reaction Mo(N(CH3)2)N* → Mo(N(CH3)2)* + N* on Mo/N-terminated β-Mo2N(001) | rev-vdW-DF2 (remark: this method missed its lab check) | activation barrier relative to the adsorbed reactant: 1.20 eV